Computed values

Formula; Symmetry; Case; Method; Remark; Result; measured
pyrochlore Ca2Sb2O7; -; ion: Cu, by: interstitial, directions: 1; r2SCAN (on a learned potential's structures, which DFT didn't relax again where its forces were small, with any size correction from that potential's own relaxations); -; diffusion barrier for interstitial Cu 2.40 eV; -
Ba2Pt2H; P-6m2; -; r2SCAN meta-GGA; -; magnetization M 0.00 μ_B/atom; -
CsSiN2H; #15; -; r2SCAN meta-GGA; -; computed band gap 2.60 eV; -
ThTeF2; #59; gap: HSE06, wavelength: 500, thickness: 500; r2SCAN+D4 with independent particles and HSE06's gap, at long wavelengths; -; "long-wavelength refractive index (IPA) 2.60; IPA birefringence Δn(0) in the static limit 0.301"; -
10 µm of 3C-Al3GaN4, doped to 2e15 cm⁻³; -; -; DFT (PBEsol); -; mixing enthalpy ΔH_mix relative to the binaries 19.3 meV atom⁻¹; -
0.5 µm of AlGaAs2, doped to 1e15 cm⁻³; -; -; VASP (mBJ); an upper limit; log10 tunnel current at BV -20 A/cm²; -
NaTe2O4Cl; #123; -; G₀W₀@r2SCAN; -; quasi-particle gap from single-shot GW 1.55 eV; -
BiBO3; #14; -; r2SCAN meta-GGA; -; heat of formation -1.93 eV atom⁻¹; -
spinel ZnAl2S4; -; -; r2SCAN meta-GGA; -; magnetization M 0.00 μ_B/atom; -
Ra-Au-Bi compound RaAuBi; #187; (11-22)-oriented surface; r2SCAN+rVV10; -; workfunction 3.38 eV; -
CdSbBO5; #15; -; r2SCAN meta-GGA; -; "volumetric mass density 6.28 g/cm3; decomposition energy (negative if stable) 79 meV atom⁻¹; cohesive energy Ec 4.79 eV atom⁻¹"; -
Rb2RaH4 (rubidium radium hydride); #122; -; r2SCAN+rVV10; -; heat of formation -0.38 eV atom⁻¹; -
TlYO3; R-3; -; HSE06 hybrid DFT; -; computed band gap 2.91 eV; -
OV⁰ defect in cubic SiC with C on three side sites at a strain of (−1.2%, −1.2%, −1.2%); -; -; our DFT code (PBE); -; "ZPL energy 1.242 eV; Huang–Rhys parameter S 0.772"; -
3C-SiC (10 µm thick, doping 2e15 cm⁻³); -; -; VASP (PBE); an upper limit; log10 tunnel current at BV -20 A/cm²; -
PbBeF6; P21/c; -; HSE06 hybrid DFT; -; computed min. direct gap 5.14 eV; -
InP/Ge with a cation-terminated interface and Si–Al pairs at +1.8% strain; -; -; DFT (PBEsol); -; abs(ε_barrier) 1.72 %; -
Tl2BiCu3Se4 (thallium bismuth copper selenide); #11; -; HSE06 hybrid DFT; -; computed min. direct gap 0.73 eV; -
PbTiO4 (lead titanium oxide); #113; -; r2SCAN meta-GGA; -; magnetization M 0.00 μ_B/atom; -
Hf-Ti compound HfTi; #187; -; r2SCAN+rVV10; -; heat of formation 0.06 eV atom⁻¹; -
CdRh2Se4; Fd-3m; -; r2SCAN meta-GGA; -; magnetization M 0.00 μ_B/atom; -
F–Si–O–Si(CH2)(O)–NH2 dimer under +0.5% strain; -; -; DFT (PBE); -; "destabilisation due to strain and steric congestion 1.14 eV per dimer; ionization energy 4.22 eV"; -
GaOCl; #29; -; r2SCAN+rVV10; -; "volumetric mass density 3.44 g/cm3; decomposition energy (negative if stable) 2 meV atom⁻¹; cohesive energy Ec 4.20 eV atom⁻¹"; -
K3LuI6 (potassium lutetium iodide); #5; -; r2SCAN+rVV10; -; heat of formation -1.60 eV atom⁻¹; -
Li-Pt-Al compound LiPt2Al; #225; -; r2SCAN meta-GGA; -; heat of formation -0.99 eV atom⁻¹; -
GaAs, doped with 10^16 cm⁻³ Cd, grown at 850 °C with anion share 0.45; -; -; our DFT code (r2SCAN); -; "log10 of the p-type carrier density in 1/cm³ 16.01; log₁₀ solid solubility (cm⁻³) 19.72; chemical potential excess over saturation -1.20 eV"; -
InAs model; -; -; VASP (HSE06, coarse mesh); -; "common logarithm of the Auger coefficient for the direct eeh process -27.11 cm⁶/s; min(ΔEΓX, ΔEΓL) 1.16 eV"; -
LiNiN; Pmma; -; r2SCAN+rVV10; -; "volumetric mass density 4.15 g/cm3; cohesive energy Ec 3.93 eV atom⁻¹; total DOS at the Fermi energy 0.269 per eV per atom"; -
Er-Ni-Sn compound ErNi2Sn; #194; -; r2SCAN meta-GGA; -; volume per atom 17.1 Å^3/atom; -
Rb2NaVO4 (rubidium sodium vanadium oxide); #11; -; HSE06 hybrid DFT; -; computed band gap 5.64 eV; -
Mg-Tl compound MgTl; #166; nonmagnetic calculation; r2SCAN meta-GGA; -; computed band gap 0.00 eV; MgTl (Pm-3m): band gap = 0 eV (a metal, no gap)
ZrN metal gate on 1.8 nm of HfO2 over 0.7 nm of SiO2 with 1 zirconium atom(s) in the capping plane and with 3 oxygen-plane and 4 contact-plane sites vacant; -; -; DFT (PBE); -; work per unit area to separate the interface into two free surfaces 8.85 J m⁻²; -